Task: estimate the LDA result for In2PSb (Cm).
Answer: calculated band gap 0.00 eV

Task: estimate the GGA-PBEsol result for orthorhombic AgScBaTe3 (Cmcm).
Answer: calculated band gap 0.26 eV

Q: What does WC give for orthorhombic PtIrW2 (Pmmm)?
A: The calculated band gap is 0.00 eV.

Q: What does HSE give for orthorhombic Ga2S3 (Imm2) ((001) biaxial strain, ε = +1%)?
A: The calculated band gap is 2.62 eV.
When unstrained Ga2S3 (Cc) is measured, the band gap is 3.2 eV.

Task: estimate the evGW0@r²SCAN result for triclinic InAlCdGeSbAs3 (P1).
Answer: calculated band gap 0.90 eV

Task: estimate the LDA result for orthorhombic ordered In0.5Al0.5 (Cmcm).
Answer: calculated band gap 0.00 eV

Task: estimate the HSE12s+SOC result for hexagonal Nb2N (P63/mmc).
Answer: calculated band gap 0.00 eV
Experiment gives Nb2N (hexagonal, P63/mmc) a band gap of 0 eV (a metal, no gap).

Q: What does r²SCAN give for RbICl (P1) (on the lattice of KICl)?
A: The calculated band gap is 1.95 eV.

Task: estimate the GGA-PBEsol result for Ba4P2S (Cmce).
Answer: calculated band gap 0.65 eV

Task: estimate the evGW@r²SCAN result for rhombohedral MgCN2 (R-3m) (biaxially strained by +2% in the (0001) plane, cell otherwise fixed).
Answer: calculated band gap 6.96 eV

Task: estimate the HSE result for tetragonal Zn2Mg4GeO8 (I4/mmm).
Answer: calculated band gap 4.21 eV

Q: What does BEEF-vdW give for monoclinic SnRb2F2Cl4 (C2/m)?
A: The calculated band gap is 3.10 eV.

Q: What does r²SCAN give for 3R-CuYO2 (uniaxial [11-20] strain of +2%)?
A: The calculated band gap is 2.85 eV.
When unstrained CuYO2 (phase not stated) is measured, the optical gap is 3.5 eV.

Q: What does r²SCAN+rVV10 give for Ni3In2Sn (R32)?
A: The calculated band gap is 0.00 eV.

Q: What does HSEsol give for rhombohedral AlSiS (R-3m)?
A: The calculated band gap is 1.47 eV.

Q: What does rMGGAC give for GaAl3As3Sb (P3m1) (-1.2% biaxial strain in the (0001) plane) (remark: doubtful: the run may have ended in a false, metastable or unconverged electronic or spin state)?
A: The calculated band gap is 1.36 eV.

Q: What does GGA-PBEsol give for tetragonal ordered K0.5Na1.5PtH2 (P-4m2)?
A: The calculated band gap is 1.23 eV.

Task: estimate the SCAN+rVV10 result for cubic Ga2Sc6C (Fm-3m).
Answer: calculated band gap 0.00 eV

Q: What does DD-RSH-CAM+SOC give for rhombohedral ordered GaSe0.5S0.5 (R3m) (uniaxial [1-100] strain of -0.5%)?
A: The calculated band gap is 2.25 eV.

Task: estimate the GGA-PBEsol result for tetragonal ordered PbS0.4Se0.6 (I4/mmm) ((001) biaxial strain, ε = -1.5%) (remark: doubtful: the gap is so narrow that the bands may be crossed or inverted).
Answer: calculated band gap 0.03 eV

Q: What does optPBE-vdW give for rhombohedral NbCsO3 (R3m)?
A: The calculated band gap is 3.16 eV.

Q: What does evGW0@r²SCAN give for cubic ordered In0.25Al0.75Sb (P-43m)?
A: The calculated band gap is 1.55 eV.

Task: estimate the r²SCAN+D3(BJ)-ATM result for Ti2Nb2SeS (Imma).
Answer: calculated band gap 0.00 eV

Task: estimate the GW (G0W0 from r²SCAN) result for InSe (R-3m).
Answer: calculated band gap 1.37 eV
In experiments on InSe (phase not stated), the band gap is 1.26 eV (direct).